First-principles data

Compound	Space group	Case	Theory	Remark	Result
titanium(IV) selenide (TiSe2)	P42/mnm	-	SCAN	-	mean density of states in a window of roughly ±0.2 eV centred on EF 0.131 states/eV per atom
CoCu2Pd2	P3m1	under 16 GPa pressure	GGA-PBEsol	-	mean density of states in a window of roughly ±0.2 eV centred on EF 1.234 states/eV per atom; DOS spin polarization near EF -81.00 %; maximum spin magnetic moment on a single atom 1.821 μB
Ag2PtCu2Al3	Cmm2	same cell size and shape as Ir2PtCu2Al3	r²SCAN	-	mean density of states in a window of roughly ±0.2 eV centred on EF 0.261 states/eV per atom
Y2ZrN2	R-3m	-	r2SCAN+D3(BJ)	-	mean density of states in a window of roughly ±0.2 eV centred on EF 0.429 states/eV per atom
SrRhCl6	R-3m	-	AM05+SOC	-	mean density of states in a window of roughly ±0.2 eV centred on EF 0.764 states/eV per atom; maximum spin magnetic moment on a single atom 0.536 μB; largest orbital moment magnitude on any atom 0.191 μB
3C-metallic silver	-	-	SCC-DFTB (tight binding)	-	mean density of states in a window of roughly ±0.2 eV centred on EF 0.338 states/eV per atom; avg. Fermi velocity vF 11.67 10⁵ m/s
AgCuGa4	P4/mmm	-	r²SCAN	-	mean density of states in a window of roughly ±0.2 eV centred on EF 0.269 states/eV per atom
Ta2Sn	I4/mmm	-	LDA	-	mean density of states in a window of roughly ±0.2 eV centred on EF 0.455 states/eV per atom; avg. Fermi velocity vF 4.916 10⁵ m/s
RuSn	P63/mmc	-	BEEF-vdW	-	mean density of states in a window of roughly ±0.2 eV centred on EF 0.844 states/eV per atom; avg. Fermi velocity vF 4.453 10⁵ m/s
MgMoNi2C	P4/mmm	-	PBEsol+SOC	-	mean density of states in a window of roughly ±0.2 eV centred on EF 0.850 states/eV per atom; maximum spin magnetic moment on a single atom 0.591 μB; largest orbital moment magnitude on any atom 0.037 μB
Ga4N3As	P3m1	+3% biaxial strain in the (10-10) plane	AM05	-	mean density of states in a window of roughly ±0.2 eV centred on EF 0.110 states/eV per atom
InGa3PSb3	P3m1	-3% [1-100] uniaxial strain, lateral dimensions fixed	r2SCAN+rVV10	-	mean density of states in a window of roughly ±0.2 eV centred on EF 0.073 states/eV per atom; total energy per atom referenced to zero strain 7.909 meV/atom; longitudinal stress in uniaxial tension (+) or compression (−) -3.073 GPa
Nb4SiCN2	Pmm2	-	GGA-PBEsol	doubtful: the average over energy may be far from the value at the Fermi level itself, and can even change the other way	mean density of states in a window of roughly ±0.2 eV centred on EF 0.443 states/eV per atom
Cu2HgGeSe2Te2	Fmm2	-	r²SCAN	-	mean density of states in a window of roughly ±0.2 eV centred on EF 0.072 states/eV per atom
Mn6InGaC2	Fm-3m	uniaxial [001] strain of -1%	HISS	-	mean density of states in a window of roughly ±0.2 eV centred on EF 0.118 states/eV per atom; DOS spin polarization near EF 78.68 %; maximum spin magnetic moment on a single atom 3.993 μB; total energy per atom referenced to zero strain 0.931 meV/atom; longitudinal stress in uniaxial tension (+) or compression (−) -2.020 GPa
fcc gold	-	-	LDA	-	mean density of states in a window of roughly ±0.2 eV centred on EF 0.293 states/eV per atom; avg. Fermi velocity vF 13.14 10⁵ m/s
SnGe2C	R3m	under 6 GPa pressure	HSEsol	-	mean density of states in a window of roughly ±0.2 eV centred on EF 0.015 states/eV per atom
Mn2CoZn	P4mm	at 5 GPa	GGA-PBEsol	doubtful	mean density of states in a window of roughly ±0.2 eV centred on EF 0.979 states/eV per atom; avg. Fermi velocity vF 1.437 10⁵ m/s; DOS spin polarization near EF 63.06 %; maximum spin magnetic moment on a single atom 2.058 μB
PdPtAgGa	I4/mmm	(001)-plane biaxial strain: -2%	r2SCAN+D3(BJ)+SOC	-	mean density of states in a window of roughly ±0.2 eV centred on EF 0.235 states/eV per atom; total energy per atom referenced to zero strain 6.349 meV/atom; mean biaxial stress (tension positive) -3.443 GPa
La2AlPb	Amm2	-	GGA-PBEsol	-	mean density of states in a window of roughly ±0.2 eV centred on EF 1.078 states/eV per atom; avg. Fermi velocity vF 2.194 10⁵ m/s; Hill-averaged shear modulus GH 24.94 GPa; E_Hill 64.72 GPa; isotropic Poisson ratio (VRH) 0.297; polycrystalline longitudinal elastic wave velocity vl 3.519 km s⁻¹
TiCu	Pmma	-	optB86b-vdW	-	mean density of states in a window of roughly ±0.2 eV centred on EF 1.063 states/eV per atom; avg. Fermi velocity vF 2.859 10⁵ m/s; DOS spin polarization near EF 0.86 %; maximum spin magnetic moment on a single atom 0.183 μB
Y2PdTe	R3m	-	OFR2	-	mean density of states in a window of roughly ±0.2 eV centred on EF 0.399 states/eV per atom; avg. Fermi velocity vF 3.173 10⁵ m/s
Ru5PdSi4	P4/mmm	-	GGA-PBEsol	-	mean density of states in a window of roughly ±0.2 eV centred on EF 0.669 states/eV per atom; Hill-averaged shear modulus GH 113.9 GPa; E_Hill 298.9 GPa; elastic stiffness c11 463.1 GPa; elastic stiffness c12 170.3 GPa; elastic stiffness c13 172.1 GPa
W3VC2N2	R-3m	same cell size and shape as Ti3VC2N2	r²SCAN	-	mean density of states in a window of roughly ±0.2 eV centred on EF 0.564 states/eV per atom
NbMoSi4	C2/m	under 3 GPa pressure	optB88-vdW	-	mean density of states in a window of roughly ±0.2 eV centred on EF 0.275 states/eV per atom
GaB3As2BiSb	Cm	-	GGA-PBEsol	-	mean density of states in a window of roughly ±0.2 eV centred on EF 0.114 states/eV per atom
Y5N4	R-3m	-	vdW-DF3-opt2	-	mean density of states in a window of roughly ±0.2 eV centred on EF 0.266 states/eV per atom
Nb4C3	I4/mmm	same cell size and shape as W4C3	MS1	-	mean density of states in a window of roughly ±0.2 eV centred on EF 0.378 states/eV per atom
CaNiAlSi2	I-4m2	same cell size and shape as CaPdAlSi2	mBEEF	-	mean density of states in a window of roughly ±0.2 eV centred on EF 0.256 states/eV per atom
Mg3CuGa3Ge2	P-62m	-	r²SCAN	-	mean density of states in a window of roughly ±0.2 eV centred on EF 0.255 states/eV per atom
SrNiAuZn	R3m	on the lattice of SrNiCuZn	r²SCAN	-	mean density of states in a window of roughly ±0.2 eV centred on EF 0.383 states/eV per atom; avg. Fermi velocity vF 5.808 10⁵ m/s
La3Zn2Ge	Cmmm	-	r²SCAN	-	mean density of states in a window of roughly ±0.2 eV centred on EF 0.775 states/eV per atom; polarization-averaged intraband plasma energy 2.750 eV; ρ × λ (directional average) 21.91 10⁻¹⁶ Ω m²